First-principles data

We ran r2SCAN on Cd substituting for Cu in Pt3CuAl4 [R3] (1 in 4) and found that its a-axis length is 6.895 Å, its c is 8.467 Å, its average distance from the dopant site to its 7 nearest neighbors is 2.744 Å and its volume change per atom is 1.874 %.